First-principles data

We ran RPBE//rev-vdW-DF2 on the dissociation of adsorbed Ta(C$_2$H$_4$)I$_4$ into adsorbed TaI$_4$ and C$_2$H$_4$ on the Al-terminated Al$_3$Ta(110) surface (remark: this method puts whole depositions too far uphill) and found that its energy change of the surface reaction, each species adsorbed on its own is -0.98 eV.
When interstitial N in β-Si3N4 in P63/m (charge +2, spin 1/2, about Cs symmetry, nucleus: Si with 4 N at 1.67 to 1.74 Å, 1.74 Å from the atom with the most spin) is calculated with PBEsol on HSE06 geometries (remark: the isotropic part lacks core polarization), the ²⁹Si isotropic hf coupling (A$_{xx}$ + A$_{yy}$ + A$_{zz}$)/3 is 2.44 MHz and the axial component b of the ²⁹Si hyperfine tensor (A∥ = a + 2b) is -0.90 MHz.
When gaseous HfCl(NMe2)3 (name: chlorotris(dimethylamido)hafnium) is calculated with binary-encounter-Bethe (BEB) theory on Hartree-Fock orbitals with an ωB97M-V threshold (remark: not checked against measurements; Hartree-Fock's electronic state may differ from DFT's), the total ionization cross section at an incident electron energy of 10 eV is 1.04 Å², the total ionization cross section at an incident electron energy of 12 eV is 2.18 Å², the total ionization cross section at an incident electron energy of 15 eV is 4.97 Å², the total ionization cross section at an incident electron energy of 20 eV is 11.4 Å², the total ionization cross section at an incident electron energy of 30 eV is 21.0 Å² and the total ionization cross section at an incident electron energy of 50 eV is 29.0 Å².
When the reaction CH2CH(CH)O* + O* → CH2CH(C)O* + OH* on Mo(111) is calculated with RPBE//rev-vdW-DF2, the activation energy relative to the separately adsorbed reactants is 1.03 eV.
When an O atom (bonded to 1 In, 1 Ga and 1 Zn; to 2 In, 1 Ga and 1 Zn without the defect; 3.86 Å from the defect) at an O vacancy holding two H (charge +2; as one H on metal and a hydroxyl; the missing O was bonded to 2 In and 1 Zn; nearest metals In at 2.0 Å, Zn at 2.5 Å, Zn at 2.8 Å, Zn at 3.7 Å and Ga at 4.0 Å) in amorphous InGaZnO$_4$ with a low mass density of 4.75 g cm⁻³ is calculated with r2SCAN (remark: not checked against measurements; a learned potential made the glass; includes a lasting rearrangement of the glass; without the cell's charged background, about 0.2 eV higher per unit of positive charge; with the core hole its sign may differ), the O 1s binding energy shift in the initial-state approximation, relative to the O mean in the pristine film is 0.74 eV and the O 1s binding energy shift in the initial-state approximation, relative to the same atom without the defect is 0.72 eV.
We ran RPBE ΔSCF on r²SCAN+rVV10 geometries on a Cl atom (bonded to Al and 2 Ni of the surface) of reacted WCl6 (split into Cl4W (on Al and Ni) and 2 × Cl (on Al and Ni)) on bare NiAl(110) (coverage 1.08 per nm²) (remark: its lab check passed, but had no case like this; other products may be lower) and found that its E$_B$(Cl 2p3/2) (E$_F$ = 0, calibrated to one experimental line) is 199.01 eV.
We ran LAK on r²SCAN geometries on an O atom (bonded to 2 In and 2 Zn; 2.73 Å from the defect) at interstitial H (charge -1; as H on metal; nearest metals In at 1.9 Å, In at 1.9 Å, In at 3.1 Å, Zn at 3.1 Å and Zn at 3.2 Å) in amorphous InZnO_x (In/Zn = 1/2) (remark: such values missed their lab check; a learned potential made the glass; usually not the lowest form at this charge; the sign means little, as η is near 1) and found that its ¹⁷O quadrupole coupling C_Q (eQV_zz/h) is -2.00 MHz.
When Ruddlesden-Popper Ca2TiO4 ((001) film at 0% biaxial strain, space group Pbca) is calculated with LDA (remark: not checked against measurements), the calculated band gap E$_g$ is 2.40 eV.
We ran r²SCAN on PBEsol geometries on randomly placed N atoms on C sites in TiC in Fm-3m (2.9 per 100 lattice sites, or 6% of the C sites) and found that its g(E$_F$), electronic density of states per atom at the Fermi level is 0.14 states/(eV atom).
When the splitting of the Ge–Ge bond of the SiGe model cluster GeH(GeH$_3$)(SiH$_3$)-GeH$_3$ on reaction with the F⁻ anion under aqueous conditions (3 further explicit waters, etchant at 1 mol/L, direct path with no adduct) is calculated with ωB97M-V/SMD//B3LYP-D4 (remark: this method missed its lab check; the change with temperature is unreliable; ωB97M-V's barriers for Ge and SiGe are far above those from measured etch rates), the ΔG‡ at 80 °C (maximum rise in G from the reactants or any prior minimum) is 173.4 kJ/mol and the log10(k$_{Eyring}$/s⁻¹) per bond at 80 °C with 1 mol/L etchant is -12.8.
When an isolated system of one neutral technetium atom and one neutral mercury atom (lowest electronic state found, the interaction energy over the bare nuclei's repulsion) is calculated with scalar-relativistic r²SCAN (remark: not checked against measurements; r2SCAN's free Tc atom has a configuration that isn't the lowest in CCSD(T)), the ratio of the interatomic potential to the unscreened nuclear Coulomb repulsion at 1.1 Å is 0.00387, the ratio of the interatomic potential to the unscreened nuclear Coulomb repulsion at 1.2 Å is 0.00275, the ratio of the interatomic potential to the unscreened nuclear Coulomb repulsion at 1.3 Å is 0.00198, the ratio of the interatomic potential to the unscreened nuclear Coulomb repulsion at 1.4 Å is 0.00143, the ratio of the interatomic potential to the unscreened nuclear Coulomb repulsion at 1.5 Å is 0.00105 and the ratio of the interatomic potential to the unscreened nuclear Coulomb repulsion at 1.6 Å is 0.000752.
We ran r²SCAN on HSE06 geometries on the Au$_{Si}$–F$_{i}$ pair in Si (charge -1, spin 1/2, about Cs symmetry, nucleus: Si with 4 Si at 2.35 to 2.36 Å, 3.79 Å from the atom with the most spin) (remark: sensitive to the k-mesh; the isotropic part lacks core polarization) and found that its ²⁹Si isotropic hf coupling (A$_{xx}$ + A$_{yy}$ + A$_{zz}$)/3 is -27.1 MHz and its axial component b of the ²⁹Si hyperfine tensor (A∥ = a + 2b) is -3.86 MHz.
We ran PW6B95-D3(BJ)//ωB97X-D3(BJ) on the gas-phase oxidative addition Rh(acac) + CH4 → RhH(acac)(CH3) (acac: acetylacetonate) (remark: the same calculation in ωB97M-V missed its lab check on activation energies; a ground state's spin is unsure) and found that its enthalpy barrier at 298 K with respect to the free reactants on the singlet potential energy surface is -16.4 kJ/mol.
We ran dielectric-dependent r²SCAN hybrid on r²SCAN geometries on As-site O in the core of the 90° As-core Shockley partial in GaAs (gallium arsenide) in F-43m (Burgers vector 1/6⟨112⟩, line along ⟨110⟩, glide plane (111), core structure: glide set, with the double-period reconstruction, one defect per 16.0 Å of line) (remark: the same calculation in r2SCAN missed its lab check in Si; includes the potential of a charged line, which depends on the cell) and found that its E$_b$ to the dislocation (E$_b$ > 0 attractive), E$_F$ at midgap, q$_{core}$ = -1, q$_{bulk}$ = +1 is 2.13 eV.
We ran RPBE on O diffusion along the coincidence interface of Rh(111) with O-terminated α-quartz SiO2(0001) (matched at 13:4 surface cells, rotated by 13.9°, SiO2 strained by -1.5% and -1.5%) (remark: the same calculation in r2SCAN missed its lab check; an idealized interface) and found that its total activation energy for diffusion along [-101] is 1.86 eV, its total activation energy for diffusion along [1-21] is 1.86 eV, its minimum activation energy over directions, referenced to bulk diffusion is 0.53 eV and its activation energy in the easiest direction minus the bulk value, plus the segregation energy is -1.57 eV.
We ran LAK on r²SCAN geometries on an O atom (neighbours Ga at 1.83 Å (which has 4 O), In at 2.09 Å (4 O), Ga at 2.11 Å (5 O); 2.02 Å from the defect) at an O vacancy (charge +1; the missing O was bonded to 1 In and 2 Ga; nearest metals In at 1.9 Å, Ga at 1.9 Å, Ga at 2.3 Å, Ga at 3.1 Å and Ga at 3.7 Å) in amorphous InGaO_x (In/Ga = 1/2) (remark: a learned potential made the glass; this form is never the stable one in HSE06) and found that its s-orbital spin population in the atom's PAW sphere is 0.007 electrons and its atomic p spin population (PAW sphere) is 0.063 electrons.